Relaxed structures from a DFT study of a free-standing 0.58 nm diameter [111] nanowire of ScAl (Pm-3m); 8 atoms per repeat

They can include metastable forms, forms that only their symmetry keeps from distorting, and reference structures, such as a clean host or a free molecule. Many lattices were held, and may come from another functional.

A wire (4 Al and 4 Sc atoms), relaxed in PBEsol:
8
Lattice="5.843 0 0 0 15.8 0 0 -7.9 13.6832" pbc="T F F"
Sc 2.407 4.831 5.316
Al 5.445 4.673 5.59
Sc 0.974 2.205 5.834
Al 3.895 2.517 6.014
Al 3.895 5.383 7.669
Sc 0.974 5.695 7.849
Al 2.346 3.227 8.093
Sc 5.383 3.069 8.367

A wire (4 Al and 4 Sc atoms), relaxed in r2SCAN:
8
Lattice="5.843 0 0 0 15.8 0 0 -7.9 13.6832" pbc="T F F"
Sc 2.409 4.866 5.255
Al 5.448 4.706 5.532
Sc 0.974 2.225 5.846
Al 3.895 2.581 6.051
Al 3.895 5.319 7.632
Sc 0.974 5.675 7.838
Al 2.342 3.194 8.151
Sc 5.382 3.034 8.428

A wire (4 Al and 4 Sc atoms, net moment 3.1 μB), relaxed in r2SCAN:
8
Lattice="5.843 0 0 0 15.8 0 0 -7.9 13.6832" pbc="T F F"
Sc 2.385 4.836 5.307
Al 5.371 4.672 5.592
Sc 0.974 2.206 5.835
Al 3.895 2.517 6.014
Al 3.895 5.383 7.669
Sc 0.974 5.694 7.849
Al 2.419 3.228 8.092
Sc 5.406 3.064 8.376
